First-principles data

LaAu2 (space group Imma) | DFT (PBEsol) | atomic volume: 23 Å^3/atom
Cs3Cl2Br (space group Immm, orthorhombic), under uniaxial strain of -3.6% in the [100] direction, other dimensions fixed | HSE06 hybrid DFT | calculated lowest direct bandgap: 5.929 eV